{"compound": "adsorbed CN layer on Mo–N-terminated β-phase Mo₂N(001)", "system": "1.08 nm² surface supercell", "method": "rev-vdW-DF2", "remark": "not checked against measurements; the surface itself rearranges; at best metastable in rev-vdW-DF2; a forced packing, past saturation", "average formation energy per adsorbate at a coverage of 14.8 nm⁻², relative to gas-phase CH₄, NH₃ and H₂ [eV]": 3.13}
{"compound": "antiparallel bilayer of ZrS2 on GaSe midway between AbbA BaC and AbbA CbA stacking", "system": "anion positions in capital letters, lowest plane first, strained to remove the lattice mismatch", "method": "HSE06-D3(BJ) on r2SCAN+rVV10 geometries", "remark": "not checked against measurements", "change in electrostatic potential from the bottom vacuum to the top vacuum [mV]": -30.5}
{"compound": "the reaction TaCp(CO)* → Ta(Cp)* + CO* on Si-terminated TaSi2(10-12)", "method": "harmonic transition-state theory on RPBE//rev-vdW-DF2", "remark": "the surface itself rearranges", "log10 of the forward rate constant in s⁻¹ at 200 °C": 13.0, "log10 of the forward rate constant in s⁻¹ at 300 °C": 13.1, "log10 of the forward rate constant in s⁻¹ at 400 °C": 13.1}
{"compound": "wurtzite gallium nitride", "space_group": "P6₃mc", "system": "Fe(Ga)-Hᵢ associate, charge 0, Cs symmetry, local vibrational mode: the highest of 4, mainly a stretch of N-H", "method": "HSE06 at r2SCAN's lattice", "harmonic vibrational frequency [1/cm]": 3395}
{"compound": "TiN(001)/amorphous HfO₂/TiN(001) with an excess of 5.2 O atoms nm⁻²", "system": "added Al atom (bonded to 2 O at 1.77 to 1.81 Å and 2 N at 1.86 to 1.90 Å; 0.9 Å outside the electrode's outer plane) at Al on Ti's site (0.9 Å outside the electrode's outer plane) in a stack", "method": "LAK ΔSCF on r2SCAN geometries", "remark": "atoms' shifts narrowly missed their lab check; one small model of the interface; the stack has a lower, rebuilt form; includes a wider rearrangement of the stack; atoms move off their sites; the oxide's binding energies are probably too high", "XPS binding energy of Al 2p with respect to the Fermi level, calibrated to a single experimental line [eV]": 73.49}
{"compound": "bare Cu(111)", "system": "tris(dimethylamino)(methyl)silane adsorbed, 0.88 nm² cell", "method": "transition-state theory on optB88-vdW//r2SCAN+rVV10", "remark": "not checked against measurements", "log10 of the molecular desorption rate constant in s⁻¹ at 150 °C": 12.0}
{"compound": "gas-phase silylation Pt(MeCp)(CH3)3 + SiH4 → Pt(SiH3)(CH3)3 + MeCpH", "system": "MeCpH: 1-methylcyclopentadiene", "method": "PBE0-D3(BJ)//ωB97X-D3(BJ)", "remark": "not checked against measurements; a species has a lower, rearranged form", "enthalpy change from reactants to products at 298 K [kJ mol⁻¹]": 70.4}
{"compound": "CH on Pt(111)", "method": "rev-vdW-DF2", "smallest bond length between C of the adsorbate and Pt of the surface [Å]": 1.99, "intramolecular C–H bond length of the adsorbed species [Å]": 1.10}
{"compound": "t-ZrO₂ (112) slab in vacuum (P42/nmc, 10 cation layers)", "system": "indices in the a, b, c = 3.6, 3.6, 5.2 Å setting, adsorbate-free", "method": "r2SCAN+rVV10", "remark": "not checked against measurements", "average bond length d_avg of surface O coordinated to 2 metal atoms [Å]": 2.04, "⟨q_Bader⟩ of surface O_2c [e]": -1.26, "average bond length d_avg of surface O coordinated to 3 metal atoms [Å]": 2.12, "⟨q_Bader⟩ of surface O_3c [e]": -1.32}
{"compound": "CN adsorbed on Si-terminated ZrSi2(021) (axes c < a < b)", "method": "optB88-vdW//rev-vdW-DF2", "remark": "the same calculation in rev-vdW-DF2 missed its lab check", "formation energy E_f with respect to gaseous CH₄, NH₃ and H₂ [eV]": 1.74}
{"compound": "hydroxylated monoclinic HfO2(-111), with 2.3 terminal OH and 2.3 bridging OH per nm²", "system": "reaction O-H* + AlMe2(OiPr) → O-AlMe(OiPr)* + CH4 (first ligand exchange), 1.31 nm² surface cell", "method": "HSE06-D3(BJ)//r2SCAN+rVV10", "remark": "r2SCAN+rVV10 missed its lab check on barriers", "ΔE‡ relative to the adsorbed reactants [eV]": 0.68, "ΔE‡ relative to separated reactants [eV]": -2.71, "back-reaction barrier from the surface-bound products [eV]": 1.95}
{"compound": "gas-phase dissociative electron attachment e⁻ + SeMeBr → SeBr + CH3⁻", "method": "ωB97M-V//ωB97X-D3(BJ)", "remark": "not checked against measurements", "thermochemical threshold E_th(0 K) [eV]": 2.49}
{"compound": "beta-silicon nitride", "system": "Pt(Si) center", "method": "DD-RSH-CAM", "lowest stable charge state q [e]": -4}
{"compound": "amorphous InGaZnO4 of low density (4.75 g/cm³)", "system": "In atom (neighbours O at 2.05, 2.06, 2.08, 2.15 and 2.24 Å; nearest metal Ga at 2.78 Å), defect-free, quenched sample 5", "method": "r2SCAN meta-GGA", "remark": "not checked against measurements; a learned potential made the glass", "In 1s XPS binding energy shift (initial-state approximation) referenced to the mean of all In sites in the defect-free film [eV]": 0.12}
{"compound": "amorphous 2:2:1 indium-gallium-zinc oxide", "system": "In atom (bonded to 6 O; 2.53 Å from the defect) at interstitial H (charge -1; as a hydroxyl; nearest metals Ga at 2.3 Å, In at 2.5 Å, In at 2.7 Å, In at 2.9 Å and Zn at 3.2 Å)", "method": "LAK on r2SCAN geometries", "remark": "such values missed their lab check, which had only other elements; a learned potential made the glass; metals trap two of the electrons, and in HSE06 such forms are almost never as stable as charge +1", "quadrupole coupling constant C_Q of ¹¹⁵In [MHz]": -255}
{"compound": "hydrolytic cleavage of the germanium–silicon bond of the SiGe model compound Ge(SiH₃)(OH)₂-SiH₃ by H2O in an aqueous medium", "system": "direct reaction in pure water with no adduct, 3 more waters included explicitly, alternative to the lowest route found", "method": "ωB97M-V/C-PCM//B3LYP-D4", "remark": "this method missed its lab check; ωB97M-V's barriers for Ge and SiGe are far above those from measured etch rates", "effective activation Gibbs energy at 25 °C (maximum rise above the lowest preceding minimum, reactants included) [kJ mol⁻¹]": 165.5}
{"compound": "α-cristobalite SiO2(101) with 4.9 single silanols per nm²", "system": "reaction O-Mo(NtBu)2(NMe2)* + H2S → O-Mo(NtBu)2(SH)* + HNMe2 (co-reactant's ligand exchange; following O-H* + Mo(NtBu)2(NMe2)2 → O-Mo(NtBu)2(NMe2)* + HNMe2; the grafted Mo is bonded to one O of the surface), 1.63 nm² cell", "method": "transition-state theory on r2SCAN+rVV10", "remark": "this method missed its lab check on barriers; the products lie above the transition state", "common logarithm of the barrier-crossing frequency per free site, in s⁻¹, from the gas at 1 Torr and 100 °C": 3.4, "common logarithm of the barrier-crossing frequency per free site, in s⁻¹, from the gas at 1 Torr and 200 °C": 3.1, "common logarithm of the barrier-crossing frequency per free site, in s⁻¹, from the gas at 1 Torr and 300 °C": 2.9, "common logarithm of the barrier-crossing frequency per free site, in s⁻¹, from the gas at 1 Torr and 400 °C": 2.8, "base-10 logarithm of the rate constant (s⁻¹) at 100 °C, with an intermediate as the initial state": 4.1, "base-10 logarithm of the rate constant (s⁻¹) at 200 °C, with an intermediate as the initial state": 5.7}
{"compound": "gas-phase reaction Ba(allyl)2 → Ba(allyl) + allyl", "method": "PBE0-D3(BJ)", "r_min(Ba–C), leaving ligand, reactant [Å]": 2.850, "longest Ba-C contact to the leaving ligand before dissociation, in the reactant [Å]": 2.898, "total Wiberg-Mayer bond order to the leaving ligand": 0.39, "QTAIM charge of the leaving ligand in the reactant [e]": -0.74, "electronic dissociation energy to frozen fragments [kJ mol⁻¹]": 254}
{"compound": "otherwise hydrogen-terminated Si(001)-2×1 surface", "system": "reaction SnCl2(g) → SnCl2* (addition to dangling bonds; the Sn atom bridges the two sites) at the two atoms of one dimer (bare Ge and bare Ge), 2.36 nm² surface cell", "method": "r2SCAN+rVV10", "change in the cell's outward dipole (with the products adsorbed, from the surface before the step) [e Å]": -0.49}
{"compound": "crystalline BCl₃", "system": "molecular solid crystallizing in P63/m, primitive cell containing 2 formula units", "method": "r2SCAN+rVV10//rev-vdW-DF2", "remark": "the same calculation in rev-vdW-DF2 missed its lab check on differences between like compounds; melting and decomposition are ignored", "log10 of the vapor pressure in Pa at -150 °C": -3.3, "log10 of the vapor pressure in Pa at -100 °C": 1.5, "log10 of the vapor pressure in Pa at -50 °C": 4.1, "log10 of the vapor pressure in Pa at 25 °C": 6.3, "temperature giving 1 Torr saturation vapor pressure over the solid [K]": 183}
{"compound": "MgIn", "space_group": "P4/mmm", "method": "r2SCAN meta-GGA", "remark": "not checked against measurements", "Sharvin conductance per unit area through the (001) plane [×10¹⁵ S/m²]": 0.850, "Sharvin conductance per unit area through the (100) plane [×10¹⁵ S/m²]": 0.905, "Sharvin conductance per unit area through the (110) plane [×10¹⁵ S/m²]": 0.992, "Sharvin conductance per unit area through the (101) plane [×10¹⁵ S/m²]": 0.893, "Sharvin conductance per unit area through the (111) plane [×10¹⁵ S/m²]": 0.981, "average Sharvin conductance per unit area over all plane orientations [×10¹⁵ S/m²]": 0.930}
{"compound": "4H-SiC", "space_group": "P63mc", "system": "Zr on Si's site, 4H polytype, quasi-cubic (k) Si site, neutral, 1e20 defects/cm³, averaged over directions", "method": "r2SCAN + T-matrix and Boltzmann transport", "remark": "this method missed its lab check", "phonon thermal conductivity k_ph at 300 K for a Casimir length of 20 nm [W/(m K)]": 25.5, "phonon thermal conductivity k_ph at 300 K for a Casimir length of 100 nm [W/(m K)]": 53.2, "phonon thermal conductivity k_ph at 300 K for a Casimir length of 1000 nm [W/(m K)]": 85.2}
{"compound": "dipolar dissociation (DD) channel e⁻ + AlCl₃(NH₃) → Cl⁻ + [AlCl₂(NH₃)]⁺ + e⁻ (gas phase)", "method": "B2GP-PLYP-D3(BJ)//ωB97X-D3(BJ)", "remark": "not checked against measurements", "thermochemical threshold E_th(0 K) [eV]": 7.89}
{"compound": "Si2Cl6 adsorbed on Co/Si-terminated CoSi(100)", "method": "rev-vdW-DF2", "remark": "some starts fell apart, so it may be short-lived", "smallest bond length between Cl of the adsorbate and Co of the surface [Å]": 2.28, "smallest bond length between Si of the adsorbate and Co of the surface [Å]": 2.27, "longest Cl–Si bond in the adsorbed species [Å]": 2.40, "d(Si–Si) in the adsorbate [Å]": 2.43}
{"compound": "Ru(0001) (clean surface)", "system": "Cl atom (in ClIn; bonded to In) of reacted InCl3 (split into ClIn (on Ru) and 2 × Cl (on Ru)), 0.99 nm⁻² coverage", "method": "r2SCAN on r2SCAN+rVV10 geometries", "remark": "other products may be lower", "net Bader charge of the chlorine atom in the ground state [e]": -0.56}
{"compound": "rhombohedral YOF", "space_group": "R-3m", "system": "interstitial N", "method": "r2SCAN with HSE06 band edges", "remark": "a lower state may be missing; the guest may have taken a host atom's site; the host's gap may be too narrow", "(3−/−) transition level above the valence band [eV]": 3.97, "(3−/−) transition level below the conduction band [eV]": 2.67}
{"compound": "parallel-stacked bilayer MoS₂ in AbA BcB registry", "system": "under +2% biaxial strain, stacking listed bottom to top, anions in uppercase", "method": "r2SCAN+rVV10", "remark": "not checked against measurements", "2D electron density lost by the bottom layer to the top layer [×10¹² cm⁻²]": 1.93}
{"compound": "gaseous Ti(OtBu)2", "system": "name: bis(tert-butoxo)titanium", "method": "ωB97M-V//ωB97X-D3(BJ)", "Ti 4s character of the excess-electron orbital in the relaxed anion [%]": 59, "Ti 3d character of the excess-electron orbital in the relaxed anion [%]": 32, "excess-electron orbital weight outside the occupied free-atom shells (relaxed anion) [%]": 6, "RMS radius of the excess-electron orbital in the relaxed anion [Å]": 2.4}
{"compound": "unsupported (101) slab of rutile TiO₂ (space group P42/mnm) containing 6 cation layers", "system": "2×1 cell, with 2 × (O replaced by 2 F) on each face per 50 Å² cell", "method": "r2SCAN+rVV10", "remark": "not checked against measurements", "interlayer spacing between cation layers 1 and 2 (numbered from the surface, averaged over both faces) [Å]": 2.457, "interlayer spacing between cation layers 2 and 3 (numbered from the surface, averaged over both faces) [Å]": 2.518, "interlayer spacing between cation layers 3 and 4 (numbered from the surface, averaged over both faces) [Å]": 2.452}
{"compound": "gaseous V(O)H2", "system": "name: dihydridooxovanadium", "method": "CCSD(T)//ωB97X-D3(BJ)", "remark": "not checked against measurements", "vertical IP [eV]": 9.12, "adiabatic ionization energy (rearranged cation) [eV]": 7.45, "vertical electron affinity (VEA) [eV]": 1.00, "AEA [eV]": 1.88, "vertical detachment energy of the anion [eV]": 2.10}
{"compound": "α-germanium", "system": "N(Ge)-Va(Ge) associate, overall spin moment 0 μB when the defect charge is -1, 1 μB when it is -2", "method": "HISS", "remark": "the spin is unsure; this method missed its lab check", "(2−/−) double acceptor level above the valence band [eV]": 0.58, "(2−/−) double acceptor level below the conduction band [eV]": 0.48}
{"compound": "reaction Ir(acac)(CO)2(g) + 5/2 H2(g) → Ir(s) + 4 CO(g) + 3 CH4(g)", "system": "acac: acetylacetonate", "method": "ωB97M-V with measured sublimation enthalpies", "remark": "this method missed its lab check", "change in enthalpy on reaction, ΔH, at 298 K [eV]": -0.17}